Calculated properties

the dissociation of adsorbed CH3C(O)CC(CH2)O into adsorbed CH3C(O)CC(CH)O and H on Mo(110) was studied in rev-vdW-DF2 (remark: this method missed its lab check), where its activation barrier from the adsorbed reactant equals 0.84 eV.
the reaction Ru(C6H6)(chd)* → Ru(chd)* + C6H6* on Ru(0001) (chd: 1,3-cyclohexadiene) was studied in optB88-vdW//rev-vdW-DF2 (remark: the same calculation in rev-vdW-DF2 missed its lab check; the path may rise further; only an estimate, as no saddle converged), where its activation barrier from the adsorbed reactant equals 1.06 eV and its energy of the transition state relative to the gas-phase reactant equals -0.59 eV.